Simulation summary

When gaseous GeH3(OSiMe3) (name: (trimethylsiloxy)germane) is calculated with G0W0@ωB97X-D3(BJ)//ωB97X-D3(BJ) (remark: not checked against measurements), the binding energy of occupied level 12 counted down from the HOMO, degenerate levels counted once is 22.1 eV, the binding energy of occupied level 13 counted down from the HOMO, degenerate levels counted once is 22.9 eV and the binding energy of occupied level 14 counted down from the HOMO, degenerate levels counted once is 29.6 eV.